Calculated properties

According to PBEsol, tetragonal TaTiSr₂O₆ in P4/mmm, No. 123 has a lattice parameter a of 3.966 Å and a c-axis length of 7.940 Å.
According to r2SCAN, a sheet of ZrSeS2 has a lattice parameter a of 3.694 Å, a b of 5.299 Å and a thickness between the outermost atoms of 6.182 Å.
According to PBEsol, LaRh2InSb in I4mm has a lattice parameter a of 4.381 Å, a c-axis length of 11.21 Å, a density ρ of 8.974 g/cm3, an average nearest-neighbor distance of 2.738 Å and a minimum nearest-neighbour distance of 2.559 Å.
According to r2SCAN, Sn substituting for Al (SnAl) (site 1 of 2) in triclinic Al₂In₄As₅Sb in P1, No. 1 (substituted fraction x = 1/4) has a lattice parameter a of 4.344 Å, a b of 7.444 Å, a c-axis length of 11.33 Å, an average bond length at the dopant site (4 nearest neighbors) of 2.719 Å and a relative variation of the volume per atom of 2.813 %.
According to PBE, rhombohedral AlGaP₂ in R3m, No. 160 has a lattice parameter a of 3.895 Å, a c-axis length of 19.08 Å, a density ρ of 3.154 g/cm3, an average nearest-neighbor distance of 2.383 Å and an average distance between Al and its 4 nearest neighbours of 2.382 Å.
At the PBE+D3(BJ) level, monoclinic GaIn₂Se₃ in Cm, No. 8 shows a lattice parameter a of 20.52 Å, a b of 3.941 Å, a c-axis length of 8.518 Å, a density ρ of 5.371 g/cm3, an average nearest-neighbor distance of 2.580 Å and a conventional unit cell angle β of 105.7 degrees.
According to PBE+D3(BJ), monoclinic TiHfS₂Se₂ in Pm, No. 6 has a lattice parameter a of 5.819 Å, a b of 3.549 Å, a c-axis length of 6.144 Å, a density ρ of 5.869 g/cm3, an average nearest-neighbor distance of 2.494 Å and a conventional unit cell angle β of 90.07 degrees.
According to PBEsol, Ge substituting for C (next to 1 C) in Si3C5 in P-43m (1 in 40) has a lattice parameter a of 4.213 Å, an average distance from the dopant atom to the nearest neighboring atom of 1.921 Å and a relative variation of the volume per atom of 2.523 %.